DFT results

Within Boltzmann equation in r2SCAN+rVV10, orthorhombic MgSnN<sub>2</sub> is found to have a coherence fraction κ<sub>C</sub>/(κ<sub>P</sub> + κ<sub>C</sub>) at 300 K from r2SCAN BTE calculations of 0.22 %, a r2SCAN+rVV10 anisotropy ratio (max/min) of the lattice thermal conductivity at 300 K of 1.13, a lowest directional κ<sub>L</sub> at 300 K (r2SCAN+vdW) of 42.51 W m⁻¹ K⁻¹, a r2SCAN+vdW average phonon linewidth-to-frequency ratio at 300 K of 0.4 % and a direction-averaged lattice contribution to the thermal conductivity at 300 K from Boltzmann transport theory at the r2SCAN level of 44.58 W m⁻¹ K⁻¹.